As1 Ni1 Zn1 (space group P4/nmm, #129)
functional: DFT-PBEsol
C33: 241.9 GPa
C44: 47.30 GPa
Poisson's ratio (Voigt–Reuss–Hill average): 0.325
polycrystalline longitudinal sound velocity: 4.840 km/s
S-wave velocity of the polycrystalline material: 2.467 km/s
Debye characteristic temperature from elastic data: 340.6 K

Cu3 S4 Sb1 (space group Pmn2_1, #31), Al dopant on a Cu site (site 2 of 2), 1 in 12
functional: HISS
electronic density of states near the Fermi level (within about 0.4 eV): 0.052 states/eV per atom

Cr2 N5 Ti3 (space group Immm, #71)
functional: PET-OMat-S (machine-learned potential)
formation energy per atom: -1.24 eV atom⁻¹

Ca1 Cu2 Zr1 (space group P4/mmm, #123), neutral Cu-on-Zr antisite defect, 32-atom cell
functional: DFT-r2SCAN
electronic density of states near the Fermi level (within about 0.4 eV): 0.736 states/eV per atom

PtNiZn3 (space group C2/c), (001) surface, 4.3 Å film
functional: HSE12s+SOC
remark: doubtful: it includes the strain energy of another functional's geometry
specific surface energy: 1.23 J m-2

C7 Nb2 W5 (space group P-6m2, #187), N dopant on a C site (site 2 of 4), 14.3% N
functional: DFT-PBEsol
electronic density of states near the Fermi level (within about 0.4 eV): 0.270 states/eV per atom

(100)-oriented Lu1 Pd2 Si1 surface (space group Pnma, #62), 10.7 Å film
functional: EV93
electron work function: 3.96 eV

Al8 Ir5 Pt2 Rh1 (space group Fmmm, #69)
functional: PET-OMat-S (machine-learned potential)
GH: 98.17 GPa
modulus of elasticity (Hill average): 254.6 GPa
highest Gamma-point phonon wavenumber of the calculated cell: 326.5 cm-1
ΔE_mix vs. Pmmm Rh3PtAl4 and Pmmm Ir3PtAl4: 0.283 meV atom⁻¹
Poisson's ratio (Voigt–Reuss–Hill average): 0.297
polycrystalline longitudinal sound velocity: 5.231 km/s

(010)-oriented Co3 O6 Rb1 surface (space group C2/m, #12), 16.8 Å film
functional: WC
electron work function: 5.38 eV

LaBSiO5 (space group P31), neutral Si interstitial, 24-atom cell
functional: DFT-r2SCAN
theoretical widest DOS gap near the Fermi level EF: 2.586 eV
theoretical electronic gap between occupied and empty levels: 2.586 eV

Re1 Se4 W1 (space group Pmmn, #59), 2D slab, 1 layer
functional: DFT-r2SCAN
electronic density of states near the Fermi level (within about 0.2 eV): 0.403 states/eV per atom

Cu3 Ni1 Pd4 (space group P4/mmm, #123), Li dopant on a Cu site (site 2 of 3), 1 in 12
functional: DFT-PBEsol
electronic density of states near the Fermi level (within about 0.4 eV): 0.958 states/eV per atom
DOS spin polarization near EF: -32.69 %
total spin magnetic moment of the cell: 5.764 μB
largest atomic spin magnetic moment: 0.869 μB

Ag5 Al7 (space group Pm, #6), Pt dopant on an Ag site (site 4 of 5), 1 in 10
functional: HSEsol
electronic density of states near the Fermi level (within about 0.4 eV): 0.268 states/eV per atom

Hf4 Os1 Ru1 Ti2 (space group P4/mmm, #123)
functional: DFT-PBEsol
electronic density of states near the Fermi level (within about 0.4 eV): 1.142 states/eV per atom
ΔE_mix vs. P4/mmm Hf2TiRu and P4/mmm Hf2TiOs: -1.635 meV atom⁻¹

Mo1 S5 Te1 W2 (space group P3m1, #156), As dopant on a S site (site 2 of 5), 1 in 20
functional: r2SCAN+D3(BJ)
a: 3.242 Å
c-axis length: 18.77 Å
average distance from the dopant site to its 3 nearest neighbors: 2.538 Å
relative change in volume per atom: -0.439 %

(100)-oriented Ac2 Cs1 F7 surface (space group Cmmm, #65), 3.9 Å film
functional: DFT-HSE06
EA: 2.01 eV

Cu1 Pd2 Pt3 Rh3 Ti3 (space group P-1, #2)
functional: DFT-r2SCAN
B0: 233 GPa

Ba2LaRuO6 (space group P-1), F substituting for O (site 3 of 3), 1 in 24
functional: DFT-r2SCAN
remark: not the ground state
total spin magnetic moment of the cell: 11 μB
largest atomic spin magnetic moment: 1.726 μB

TiMn2O6 (space group P-31m), neutral O interstitial, 27-atom cell
functional: DFT-HSE06
remark: not the ground state
theoretical widest DOS gap near the Fermi level EF: 2.137 eV
theoretical electronic gap between occupied and empty levels: 2.137 eV
total spin magnetic moment of the cell: 18 μB
largest atomic spin magnetic moment: 2.899 μB

C1 I2 Y2 (space group P-3m1, #164), 2D slab, 1 layer
functional: HSE06+D3
ionization energy: 5.62 eV

Ga1 Sb1 Se2 Te1, I dopant on a Se site (2-fold site) in a sheet, 1 in 8
functional: DFT (LDA)
theoretical electronic gap between occupied and empty levels: 0.000 eV

(110)-oriented Au5 Cu1 surface (space group P4/mmm, #123), 4.0 Å film
functional: HISS
theoretical Eg: 0.00 eV

(0001)-oriented Ag3 Mg1 surface (space group P6_3/mmc, #194), 7.1 Å film
functional: DFT-r2SCAN
mean nearest-neighbor separation: 2.899 Å
geometric slab thickness excluding atomic radii: 4.884 Å
shortest interatomic distance d_min: 2.895 Å

(110)-oriented Al1 Cu1 Ir1 Ru1 surface (space group P4mm, #99), 4.0 Å film
functional: r2SCAN+D3(BJ)
electronic density of states near the Fermi level (within about 0.2 eV): 1.085 states/eV per atom